{"formula": "SmCuSb2 (100)", "sg": "P4/nmm", "case": "4.3 Å thick", "xc": "PBEsol+SOC", "electron work function [eV]": 3.69}
{"formula": "CuO2Br (11-20)", "sg": "R-3m", "case": "7.9 Å thick", "xc": "HSE06", "remark": "doubtful", "electron work function [eV]": 6.34}
{"formula": "Ca3Pd2As4 (001)", "sg": "C2/m", "case": "16.1 Å thick", "xc": "r²SCAN", "electron work function [eV]": 4.24}
{"formula": "VPt8 (110)", "sg": "I4/mmm", "case": "17.6 Å thick", "xc": "PBEsol", "electron work function [eV]": 5.54}
{"formula": "Pd2Te (001)", "sg": "I4/mmm", "case": "8.2 Å thick", "xc": "r2SCAN+rVV10", "electron work function [eV]": 4.36}
{"formula": "MoMn2B4", "sg": "Immm", "case": "(100) surface, 4.5 Å film", "xc": "LDA", "electron work function [eV]": 5.22}
{"formula": "La3Ni2Si3 (010)", "sg": "Cmcm", "case": "10.9 Å thick", "xc": "r²SCAN", "electron work function [eV]": 3.03}
{"formula": "Sc3CoCu2 (010)", "sg": "Cmmm", "case": "20.2 Å thick", "xc": "PBEsol", "electron work function [eV]": 3.58}
{"formula": "Ag7Cu2 (100)", "sg": "P-1", "case": "14.4 Å thick", "xc": "PBEsol", "remark": "doubtful: a label or description may not fit the structure that was computed", "electron work function [eV]": 4.30}
{"formula": "Rh3GeBi2 (100)", "sg": "Cmc21", "case": "5.8 Å thick", "xc": "r2SCAN+SOC", "electron work function [eV]": 4.26}
{"formula": "Sc5In2Al (100)", "sg": "I4/mmm", "case": "6.7 Å thick", "xc": "HISS", "electron work function [eV]": 3.41}
{"formula": "LaNi2GeSb (110)", "sg": "P4/nmm", "case": "6.4 Å thick", "xc": "r²SCAN", "electron work function [eV]": 3.88}
{"formula": "PdTeSe (010)", "sg": "P21/m", "case": "5.9 Å thick", "xc": "PBEsol", "electron work function [eV]": 5.00}
{"formula": "NbRh (101)", "sg": "P4/mmm", "case": "4.6 Å thick", "xc": "TM", "remark": "doubtful: the cells may differ in a second way, such as a distortion that only some of them made, so their differences needn't come from the stated change", "electron work function [eV]": 4.68}
{"formula": "CaCuPtGe2 (100)", "sg": "I-4m2", "case": "4.2 Å thick", "xc": "PBEsol", "electron work function [eV]": 3.88}
{"formula": "GdPdAl", "sg": "P-62m", "case": "(10-10) surface, 12.4 Å film", "xc": "r²SCAN", "electron work function [eV]": 2.93}
{"formula": "iridium oxide (100)", "sg": "P42/mnm", "case": "11.2 Å thick", "xc": "PBEsol", "electron work function [eV]": 6.15}
{"formula": "Ag4Al3 (11-20)", "sg": "R3m", "case": "4.4 Å thick", "xc": "r²SCAN", "electron work function [eV]": 4.39}
{"formula": "Mn2CoO6", "case": "Tc substituting for Mn in a sheet, 1 in 8", "xc": "r²SCAN", "electron work function [eV]": 7.71}
{"formula": "Ti2Rh (110)", "sg": "I4/mmm", "case": "10.7 Å thick", "xc": "OFR2", "electron work function [eV]": 4.14}
{"formula": "molybdenum digermanide (0001)", "sg": "P6222", "case": "6.7 Å thick", "xc": "PBEsol", "electron work function [eV]": 4.41}
{"formula": "Ti3Cu2Al4", "sg": "C2/m", "case": "(001) surface, 20.3 Å film", "xc": "r²SCAN", "electron work function [eV]": 4.23}
{"formula": "La6In2N", "case": "(111) film, approximately 12 Å thick, indexed in the ordered unit cell, with Fe on the outermost In sites", "xc": "vdW-DF", "remark": "doubtful", "electron work function [eV]": 2.07}
{"formula": "V4CrCo (110)", "sg": "P4/mmm", "case": "4.1 Å thick", "xc": "HSE06", "electron work function [eV]": 4.46}
{"formula": "V4Cr2Mn3 (10-11)", "sg": "P-3m1", "case": "12.6 Å thick", "xc": "HSE06", "electron work function [eV]": 3.79}
{"formula": "Y5NiSe4 (001)", "sg": "I4/m", "case": "11.4 Å thick", "xc": "PBEsol", "electron work function [eV]": 3.10}
{"formula": "Ti2V4W3", "sg": "P-3m1", "case": "(0001) surface, 8.0 Å film", "xc": "r2SCAN+D3(BJ)", "electron work function [eV]": 4.22}
{"formula": "Cu2SiSe4", "sg": "I-42m", "case": "(101) surface, 18.9 Å film", "xc": "vdW-DF3-opt1", "electron work function [eV]": 5.64}
{"formula": "VCu2 (10-10)", "sg": "P6/mmm", "case": "10.7 Å thick", "xc": "optB86b-vdW", "electron work function [eV]": 5.24}
{"formula": "RhPtCu2 (11-20)", "sg": "R3m", "case": "8.0 Å thick", "xc": "SOGGA", "electron work function [eV]": 4.73}
{"formula": "Nb2CuSi2 (100)", "sg": "Immm", "case": "12.8 Å thick", "xc": "PBEsol", "electron work function [eV]": 4.35}
{"formula": "IrCu (110)", "sg": "P4/nmm", "case": "7.7 Å thick", "xc": "PBEsol", "electron work function [eV]": 5.30}